Simulation summary

crystal, space group, case, functional, remark, calculated energy gap [eV], lab value
lonsdaleite (C), P63/mmc, "(0001) surface, 8.3 Å film, hydrogen-capped", HSE06@PBE, -, 3.2, bulk C (phase not stated): band gap 5.3 eV
Bi2Sb2Se3Te3, Cm, -, PBE0@PBE, -, 0.7, -
ClMg2P, P-6m2, -, PBE0@PBE, -, 2.7, -
GaSb3Se4Te2, Cm, "nanosheet, 2-layer stack", LDA, doubtful: the gap is so narrow that the bands may be crossed or inverted, 0.1, -
In2SSe, R3m, "nanosheet, 2-layer stack", PBE+D3(BJ), -, 1.2, -
Ni2Cu3, R-3m, "(10-11) surface, 6.4 Å film", r2SCAN, -, 0.0, -
GeP2Si, Cm, -, r2SCAN, -, 0.0, -
α-cristobalite-like carbon dioxide, -, "(001)-oriented surface, film 4.2 angstroms in thickness", HSE06, -, 7.5, -